Calculated properties

compound, case, theory, remark, "common logarithm of the reaction probability per surface collision from the gas phase at 300 °C, layer blocking not included"
AlH(CH3)2* → Al(CH3)2* + H* step on Al/Ni-terminated NiAl(110) carrying 2.4 preadsorbed acetylacetonate (acac) ligands per nm², "1.64 nm² cell, acac: acetylacetonate", harmonic transition-state theory on r²SCAN+rVV10//rev-vdW-DF2, the same calculation in rev-vdW-DF2 missed its lab check on clean surfaces' barriers, 0.0